DFT results

According to DFT (LDA), a v_Cl⁰ center in MgAgCl₃ (R3̄, #148) (40-atom cell) has a total magnetic moment per cell of 0.925 Bohr magnetons and a maximum local spin moment of 0.144 Bohr magnetons.